Calculated properties

3C-SiC (F-43m), Sb on C's site, charge +1, no free-carrier scattering, 1e20 defects/cm³; PBEsol (partly with r²SCAN force constants) + T-matrix and Boltzmann transport (remark: the same calculation in r2SCAN missed its lab check on dopants that give free carriers; the defect's scattering is probably a little low); avg. phonon-defect scattering rate (ΔIFC only, f = 2 THz) 0.097 ns⁻¹; avg. phonon-defect scattering rate (ΔIFC only, f = 3 THz) 0.58 ns⁻¹; avg. phonon-defect scattering rate (ΔIFC only, f = 4 THz) 2.5 ns⁻¹; avg. phonon-defect scattering rate (ΔIFC only, f = 6 THz) 33 ns⁻¹; avg. phonon-defect scattering rate (ΔIFC only, f = 8 THz) 180 ns⁻¹; avg. phonon-defect scattering rate (ΔIFC only, f = 12 THz) 80 ns⁻¹
alpha-Al2O3 (R-3c), point defect Sn_Al, charge state -1, free-carrier scattering neglected, defect concentration 1 × 10²⁰ cm⁻³; PBEsol (partly with r²SCAN force constants) + T-matrix and Boltzmann transport (remark: the same calculation in r2SCAN missed its lab check on dopants that give free carriers; the defect's scattering is probably a little low); avg. phonon-defect scattering rate (ΔIFC only, f = 2 THz) 0.84 ns⁻¹; avg. phonon-defect scattering rate (ΔIFC only, f = 3 THz) 4.1 ns⁻¹; avg. phonon-defect scattering rate (ΔIFC only, f = 4 THz) 14 ns⁻¹; avg. phonon-defect scattering rate (ΔIFC only, f = 6 THz) 160 ns⁻¹; avg. phonon-defect scattering rate (ΔIFC only, f = 8 THz) 160 ns⁻¹; avg. phonon-defect scattering rate (ΔIFC only, f = 12 THz) 220 ns⁻¹